First-principles data

OsHCl6 (space group C2/m), Tc substituting for Os, 1 in 4 by SCAN+rVV10 => net spin magnetization integrated over the cell 1 Bohr magnetons, largest local spin magnetic moment μ_spin 1.893 Bohr magnetons
orthorhombic ScAuO₃ (space group Cmmm), Zn_Au (site 2 of 2), 1 in 6 by DFT (PBEsol) => net spin magnetization integrated over the cell 1 Bohr magnetons, largest local spin magnetic moment μ_spin 0.143 Bohr magnetons
monoclinic Zr₁₀FeSb₅ (space group C2), Sc_Zr (6-fold site), 1 in 20 by r2SCAN meta-GGA (remark: doubtful) => net spin magnetization integrated over the cell 4.985 Bohr magnetons
scheelite-type BaWO₄, Na_W, 1 in 8 by TASK => net spin magnetization integrated over the cell 4.989 Bohr magnetons, largest local spin magnetic moment μ_spin 0.753 Bohr magnetons